Simulation summary

PBEsol+SOC run on cerium nickel arsenide CeNiAs (P-6m2), V_Ce (q = 0), 24-atom cell finished: mean density of states in a window of roughly ±0.4 eV centred on E_F = 2.236 states/eV per atom, total spin moment per cell = 2.442 μ_B, largest local magnetic moment (spin contribution) = 0.359 μ_B, max. abs. orbital moment on a single atom = 0.292 μ_B
optB86b-vdW run on intermetallic Pu2Pt2In (P4/mbm) (remark: not the ground state; doubtful: it includes the strain energy of another functional's geometry) finished: formation enthalpy = -0.8 eV per atom
HISS run on intermetallic Ta5Rh (Cmmm), Rh_Ta (q = 0) (next to 2 Rh and 12 Ta), 36-atom cell finished: mean density of states in a window of roughly ±0.4 eV centred on E_F = 0.567 states/eV per atom
r2SCAN+D3(BJ) run on MgIn2 (C2/c) (remark: doubtful: it includes the strain energy of another functional's geometry) finished: formation enthalpy = -0.1 eV per atom
vdW-DF3-opt2 run on YPdBi2 (P4/nmm), (100) surface, 9.2 Å film (remark: doubtful: it includes the strain energy of another functional's geometry) finished: surface energy per unit area = 0.9 J/m^2
MS-PBEl run on intermetallic MgPtSn(10-10) surface (P-62m), 10.7 Å film finished: mean density of states in a window of roughly ±0.2 eV centred on E_F = 0.392 states/eV per atom
DFT (PBEsol) run on BaAgBi (P4/nmm), (100) surface, 7.5 Å film finished: ionization energy = 3.4 eV
TM run on niobium vanadium carbide Nb4VC5, thin (110)-oriented layer, about 9 Å thick ({321} on the underlying cubic axes), with Cr for the outermost Nb finished: net magnetic moment μ = 0.1 μ_B/atom